Calculated properties

gaseous GaMe3(SMe2) (name: (dimethyl sulfide)trimethylgallium) was studied in ωB97M-V//ωB97X-D3(BJ), where its S 3p character of the excess-electron orbital in the fragmented anion equals 77 %, its C 2p character of the excess-electron orbital in the fragmented anion equals 16 %, its H 1s character of the excess-electron orbital in the fragmented anion equals 4 % and its square root of the mean-square radius of the fragmented anion's excess-electron orbital equals 2.0 angstrom.